Calculations on a nitrogen dangling bond with two Ga neighbours and one Al neighbour plus an added H atom, near the interface of Si3N4 grown on the polar faces of Al0.25Ga0.75N (interface 2 (Si3N4 on N-polar Al0.25Ga0.75N(000-1)), 1.0 Å into the Al0.25Ga0.75N) with DFT (r2SCAN) (remark: one site in one model; shallow levels aren't counted; a lower structure may be missing; a form with H as a separate proton is probably lower) yield an equilibrium defect charge state across the full band gap of Al0.25Ga0.75N of 0.00 e.